{"formula": "Ti₂ZrHf₃N₆(100) surface", "sg": "#12", "case": "slab thickness = 4.7 Å", "xc": "r²SCAN", "mean nearest-neighbour (NN) spacing [Å]": 2.140, "slab thickness d between the centres of the outermost atoms [Å]": 3.147, "shortest interatomic distance d_min [Å]": 2.057}
{"formula": "Al₂AsSb", "sg": "#115", "case": "neutral antimony-on-arsenic antisite, 32 atoms per supercell, pure elements as reference", "xc": "MACE-MPA-0 (machine-learned potential)", "formation enthalpy [eV]": 0.60}